Calculated properties

Calculations on the bound He–vacancy pair, with the vacancy on the Mo site, in Mo-Al compound Mo3Al (Pm-3n, #223) with RPBE on rescaled r2SCAN geometries (remark: not checked against measurements) yield a log10 of the vacancy concentration per host atom required to trap 50% of the He at 100 °C of -48.3, a log10 of the vacancy concentration per host atom required to trap 50% of the He at 400 °C of -26.8 and a log10 of the vacancy concentration per host atom required to trap 50% of the He at 800 °C of -16.8.